Calculated properties

According to PBE, a Mo2 Nb1 W1(010) slab (Cmm2, #35) (6.8 Å thick film) has an average nearest-neighbour interatomic distance of 2.716 angstrom, a distance between the top and bottom atomic planes of the slab of 4.675 angstrom and a shortest interatomic distance of 2.671 angstrom.